First-principles data

compound, symmetry, functional, result
monoclinic Mg3SeS2, "Cc, monoclinic", "AMSET without the carriers' screening of phonons (r2SCAN's bands fitted to HSE06's, with spin-orbit coupling)", "relative contribution of polar optical phonons to hole scattering in the pure crystal at 900 K 84 %; p-type power factor anisotropy at 900 K (AMSET, best-axis peak over worst-axis value at the same doping) 1.7; maximum p-type power factor along the best axis at 900 K from AMSET 4.4 μW/(cm K²); hole conductivity σp from AMSET (10¹⁹ holes/cm³, 900 K) 1 S/cm; AMSET-calculated mobility at 900 K for a hole concentration of 10¹⁹ cm⁻³ 1 cm²/Vs"
trigonal Al2TbGe2, "P-3m1, trigonal", r2SCAN+rVV10, modulus of rigidity 41 GPa; elastic modulus (E) 106 GPa